First-principles data

With r²SCAN, we obtain for amorphous Zn$_{29.1}$Ge$_{12.1}$Al$_{2.2}$O$_{56.6}$ (remark: a learned potential made the glass) a static dielectric constant of 11.8. With r²SCAN, we obtain for amorphous Si85B15 oxynitride with 35% N (remark: a learned potential made the glass) a static dielectric constant of 5.21. With r²SCAN with HSE06's shift, we obtain for amorphous Pb10Te90 oxide (remark: a learned potential made the glass) a computed Tauc gap of 3.56 eV and a refractive index at 633 nm of 2.217. Calculations on amorphous Ti$_{12.8}$Hf$_{10.1}$Zr$_{6.2}$Nb$_{3.6}$O$_{67.3}$ with r²SCAN with HSE06's shift (remark: a learned potential made the glass) yield a computed Tauc gap of 4.27 eV and a refractive index at 633 nm of 2.248. Calculations on amorphous AgGeTeS (atomic ratio Ag:Ge:Te:S = 21:23:26:30) with r²SCAN with HSE06's shift (remark: a learned potential made the glass) yield a refractive index at 1550 nm of 3.594. Calculations on amorphous Ge$_{2}$As$_{3}$Te$_{4}$Se with r²SCAN with HSE06's shift (remark: a learned potential made the glass; this method failed a lab check: Tauc gap, between like materials) yield a computed Tauc gap of 0.796 eV. With r²SCAN with HSE06's shift, we obtain for amorphous SiAsSeS (atomic ratio Si:As:Se:S = 8:27:17:48) (remark: a learned potential made the glass) a refractive index at 1550 nm of 2.314. Calculations on amorphous Ge43Si15Sb7S35 with r²SCAN with HSE06's shift (remark: a learned potential made the glass) yield a refractive index at 1550 nm of 3.441.